DFT results

Ir2Ru7Nb3 [#115], neutral ruthenium-site vacancy (site 4 of 4), supercell of 48 atoms / r²SCAN / mean outward NN displacement Δr around the defect: -0.016 angstrom / largest host-atom relaxation distance: 0.042 angstrom
PtRhYSi2 [#129], neutral yttrium-site vacancy, supercell of 40 atoms / r²SCAN / mean outward NN displacement Δr around the defect: -0.010 angstrom / largest host-atom relaxation distance: 0.056 angstrom
ZnMgSe2 [#8], neutral zinc-site vacancy (site 3 of 3), supercell of 24 atoms / r²SCAN / mean outward NN displacement Δr around the defect: 0.007 angstrom / largest host-atom relaxation distance: 0.203 angstrom
Ru3CoNiAl5 [P4mm], neutral Ru vacancy (next to 8 Al, 1 Co and 5 Ru), 40-atom cell / r²SCAN / mean outward NN displacement Δr around the defect: -0.008 angstrom / largest host-atom relaxation distance: 0.030 angstrom
Al3GaIn4N8 [#6], neutral indium-site vacancy (site 3 of 4), supercell of 32 atoms / r²SCAN / mean outward NN displacement Δr around the defect: 0.106 angstrom / largest host-atom relaxation distance: 0.197 angstrom
ScPt9Sn2 [P4/mmm], neutral Pt vacancy (site 4 of 4), 24-atom cell / r²SCAN / mean outward NN displacement Δr around the defect: -0.036 angstrom / largest host-atom relaxation distance: 0.120 angstrom
Ga2ScYN4 [#10], neutral antisite nitrogen on the scandium sublattice, supercell of 32 atoms / r²SCAN / mean outward NN displacement Δr around the defect: 0.041 angstrom / largest host-atom relaxation distance: 0.575 angstrom
Ag3PtF7 [Cm], neutral F vacancy (site 2 of 5), 33-atom cell / GGA-PBEsol / mean outward NN displacement Δr around the defect: -0.302 angstrom / largest host-atom relaxation distance: 0.584 angstrom
ZnNi3Ca2Si4 [#115], neutral silicon-site vacancy (site 3 of 3), supercell of 30 atoms / r²SCAN / mean outward NN displacement Δr around the defect: -0.025 angstrom / largest host-atom relaxation distance: 0.462 angstrom
Cd4Zn2S5Se [P3m1], neutral Cd vacancy (site 4 of 4), 36-atom cell / r²SCAN / mean outward NN displacement Δr around the defect: -0.142 angstrom / largest host-atom relaxation distance: 0.184 angstrom
CuAu5Mn [#123], neutral antisite copper on the gold sublattice (11-fold site), supercell of 28 atoms / GGA-PBEsol / mean outward NN displacement Δr around the defect: -0.046 angstrom / largest host-atom relaxation distance: 0.081 angstrom
AlPtCoTi [#160], neutral antisite platinum on the cobalt sublattice, supercell of 32 atoms / r²SCAN / mean outward NN displacement Δr around the defect: 0.032 angstrom / largest host-atom relaxation distance: 0.039 angstrom
Sc2PAs [#166], neutral phosphorus-site vacancy, supercell of 28 atoms / r²SCAN / mean outward NN displacement Δr around the defect: 0.091 angstrom / largest host-atom relaxation distance: 0.093 angstrom
Zn2NiPt6 [#69], neutral platinum-site vacancy (next to 1 Ni, 8 Pt and 3 Zn), supercell of 27 atoms / r²SCAN / mean outward NN displacement Δr around the defect: -0.045 angstrom / largest host-atom relaxation distance: 0.074 angstrom
SrNaBO3 [#14], neutral sodium-site vacancy, supercell of 48 atoms / r²SCAN / mean outward NN displacement Δr around the defect: 0.136 angstrom / largest host-atom relaxation distance: 0.241 angstrom
Al4CuIr2 [#166], neutral copper-site vacancy, supercell of 49 atoms / r²SCAN / mean outward NN displacement Δr around the defect: -0.031 angstrom / largest host-atom relaxation distance: 0.118 angstrom